First-principles data

compound  symmetry  case  method  remark  result
CdHgS2  Pca2_1, No. 29  -  r2SCAN meta-GGA  -  a-axis length 7.249 angstrom; unit cell dimension b 8.356 angstrom; unit-cell parameter c 6.821 angstrom; D_calc 6.063 g/cm3; average nearest-neighbour interatomic distance 2.551 angstrom; shortest interatomic distance d_min 2.547 angstrom
alpha-PbO2-type SnO2  Pbcn  (001) surface, 13.1 Å film  r2SCAN meta-GGA  -  γ_surf 1.75 J/m2
corundum-type indium(III) oxide  -  tin-for-indium substitution, 1 out of 16  optB86b-vdW  doubtful: it includes the strain energy of another functional's geometry  ΔE_sub 0.11 eV
TaNbC2  R-3m, No. 166  (11-20) slab, 7.9 Å slab  DFT (PBEsol)  -  electron work function 4.16 eV
Si2CGe  Pmn21  (100) surface, 6.7 Å film  r2SCAN meta-GGA  -  valence band maximum below the vacuum level 5.04 eV
BeTiCTe  R3m, No. 160  (11-20) slab, 5.0 Å slab  DFT (PBEsol)  doubtful: the cells may differ in a second way, such as a distortion that only some of them made, so their differences needn't come from the stated change  average nearest-neighbour interatomic distance 1.932 angstrom; vertical distance between the film's topmost and bottommost nuclei 4.334 angstrom; shortest interatomic distance d_min 1.746 angstrom
Pt5S2Se8  C2/m, No. 12  -  PBE+D3(BJ)  -  calculated band gap 0.00 eV
In2GaAsP2  Cc  -  PET-OMAD-S (machine-learned potential)  -  compression modulus 65 GPa
SnSi2  C2/m, No. 12  (100) slab, hydrogen-terminated film, 12.3 Å thick  DFT (PBE)  -  distance between the slab's top and bottom atomic planes, not counting H 10.13 angstrom; shortest distance between non-H atoms 2.352 angstrom
HfPtS2Se2  Imm2, No. 44  (110) slab, 15.8 Å slab  RPBE  -  valence band maximum below the vacuum level 5.59 eV
MoRe2Se4  P1, No. 1  ruthenium-for-rhenium substitution (site 2 of 4), 1 out of 8  r2SCAN meta-GGA  -  calculated largest spacing between adjacent energy levels near the Fermi level 0.579 eV; calculated E_LUMO − E_HOMO 0.271 eV
AgCu7PbN3  Cm, No. 8  pair in the close arrangement  DFT (PBEsol)  doubtful: the cells may differ in a second way, such as a distortion that only some of them made, so their differences needn't come from the stated change  binding energy E_b of the defect pair (negative for attraction) -1.331 eV